Simulation summary

According to rev-vdW-DF2, adsorbed CHCCH on W(110) has a nearest-neighbour C_ads–W_surf distance of 2.14 Å, an adsorbate C–H bond length of 1.10 Å and a longest intra-adsorbate C-C bond length of 1.48 Å.